Computed values

Compound  Symmetry  Method  Calculated E_gap [eV]
CuGaSi2As4  I-42m, #121  HSE06  0.59
ScIrTe  F-43m, #216  HSE06  0.20